- sapphire (aluminium oxide), Re substituting for Al (Re_Al), charge -1, spin 1/2, about C1 symmetry, nucleus: Al with 6 O at 1.85 to 2.00 Å, 3.55 Å from the atom with the most spin: HSE (remark: the isotropic part lacks core polarization) smallest-magnitude principal component of A(²⁷Al) 16.6 MHz, principal ²⁷Al hyperfine coupling of second-largest magnitude 16.8 MHz, principal ²⁷Al hyperfine coupling of largest magnitude 20.6 MHz
- hydroxyl-covered hexagonal La2O3(0001) bearing 10.0 OH groups per square nanometer, Cl atom (in Cl3Ti; bonded to Ti, and to La of the surface; accepting 2 H bonds from O; one of 2 alike) of the adsorbed product of the step O-H* + TiCl4 → O-TiCl3* + HCl, at a coverage of 0.83/nm²: r2SCAN+rVV10 (remark: one of several forms of this termination; the surface is metastable, as it has a lower form; the product may have lower forms) Cl–Ti bond length 2.40 Å, Cl(adsorbate)-La(surface) bond distance 3.31 Å, min. accepted H-bond length (H···A, donor O) 2.46 Å, height z (z = 0 at the top heavy atom of the adsorbate-free surface) 1.4 Å